DFT results

Formula & Symmetry & Theory & Remark & Enthalpy of formation [eV per atom] & measured \\
\hline
rhombohedral Ag$_2$AlIn & R3m & PET-MAD-S 1.6 (machine-learned potential) & - & 0.04 & - \\
orthorhombic Cs$_2$NaAlBr$_3$F$_3$ & Fmm2 & DFT (LDA) & - & -2.57 & - \\
Pt2B & Fm-3m & DFT-HSE06 & doubtful: it includes the strain energy of another functional's geometry & -0.30 & - \\
monoclinic Sn$_3$STe$_2$ & Cm & r2SCAN+rVV10 & - & -0.34 & - \\
trigonal LaAlSi$_2$ & P$\bar{3}$m1 & DFT-PBEsol & - & -0.55 & - \\
monoclinic Ta$_2$NbV$_3$AsP$_5$ & Cm & AM05 & doubtful: it includes the strain energy of another functional's geometry & -0.90 & - \\
TlGaCl2F4 & C2/m & DFT (LDA) & doubtful: it includes the strain energy of another functional's geometry & -1.91 & - \\
KNa2VSe4 & I-42m & DFT-HSE06 & - & -1.06 & - \\
trigonal Ga$_8$P$_7$As & P3m1 & r2SCAN+D4 & - & -0.50 & - \\
hexagonal ReNi$_5$ & P$\bar{6}$2m & vdW-DF-cx & - & -0.02 & - \\
orthorhombic InGa$_2$Al$_2$Sb$_5$ & Imm2 & DFT-r2SCAN & - & -0.24 & - \\
CuAu-ordered CuInTe$_2$ & - & DFT-r2SCAN & - & -0.36 & CuInTe2 (I-42d): formation enthalpy = -107.1 kJ/mol \\
hexagonal MgPd$_5$ & P$\bar{6}$2m & DFT-HSE06 & - & -0.41 & - \\
NaBTiO4 & I-4 & TPSS & doubtful: it includes the strain energy of another functional's geometry & -2.57 & - \\
B19 TiNi & Pmma & DFT-PBEsol & doubtful: it relaxed to a cell whose proportions differ from the given one's by over 8% & -0.40 & TiNi (phase not stated): formation enthalpy = -16.05 kcal/mol (298 K) \\
CdHgZn2Se4 & I-4 & DFT-r2SCAN & - & -0.67 & - \\